{"formula": "Si dangling bond (backed by two N and one O) with Sb in place of the Si near the interface of SiO2 on Si3N4", "case": "0.7 Å into the a-Si3N4 from interface 2", "xc": "r2SCAN meta-GGA", "remark": "one site in one model; shallow levels aren't counted", "most stable defect charge state with the Fermi energy at the amorphous Si3N4 valence-band edge [e]": 0.00, "charge state of lowest formation energy at the conduction band minimum of amorphous Si3N4 [e]": -2}